amorphous HfO₂ surface with an OH density of 6.7 nm⁻², reaction Ge2H6 → Ge2H5* + H* (with the H going to the surface's O), 1.19 nm² cell, gas at 10 Pa
functional: transition-state theory on HSE06-D3(BJ)//r2SCAN+rVV10
remark: r2SCAN+rVV10 missed its lab check on sticking probabilities; one patch of a glass that a learned potential made; other bonds change too; with estimated vibrations
log10 of the rate constant from the adsorbed state in s⁻¹ at 250 °C: 5.2

amorphous WO3 with 4.1 OH per nm² (a model of tungsten's native oxide), carrying the product of O-H* + Ru(acac)3 → O-Ru(acac)2* + Hacac, reaction Ru(acac)2* + H2 → RuH(acac)* + Hacac, 1.46 nm² cell, gas at 10 Pa
functional: transition-state theory on r2SCAN+rVV10
remark: not checked against measurements; an approximate top, which may be no true saddle; an unconfirmed saddle; one patch of a glass that a learned potential made; the precursor's own reaction is doubtful; with estimated vibrations
activation energy of the reaction from the adsorbed state, from the local Arrhenius slope at 250 °C: 1.44 eV
log10 of the frequency factor for reaction of the adsorbed molecule in s⁻¹ at 250 °C: 11.5
log10 of the rate constant from the adsorbed state in s⁻¹ at 250 °C: -2.4
log10(k_−1/s⁻¹) for the reverse step at 250 °C: 8.0
lg of the reactive collision probability at the surface at 250 °C: -15.6

bare W(110), W(CO)6 adsorbed on a full inhibitor layer of butanethiol (bound by BuSH → C4H9S* + ½ H2; 6.1 per nm²), 1.48 nm² cell
functional: rev-vdW-DF2//r2SCAN+rVV10
remark: not checked against measurements
adsorption energy for molecular (undissociated) adsorption, negative if favorable: -0.28 eV

native cobalt oxide, modelled as wurtzite CoO(0001) with 5.7 bridging OH/nm², bis(tert-butylimido)bis(dimethylamido)molybdenum adsorbed, 1.40 nm² cell
functional: r2SCAN+rVV10
remark: not checked against measurements
adsorption energy for molecular (undissociated) adsorption, negative if favorable: -1.93 eV